## β-silicon carbide, carbon–silicon divacancy (V_C–V_Si), 3C polytype, charge -1, spin 1/2, about Cs symmetry, nucleus: C with 3 Si at 1.83 Å, with the most spin
r²SCAN on HSE06 geometries results
remark: in a test radical the isotropic part was over 25% off the all-electron value
isotropic ¹³C hyperfine coupling a: 174 MHz
axial ¹³C hyperfine coupling b (A∥ = a + 2b): 57.2 MHz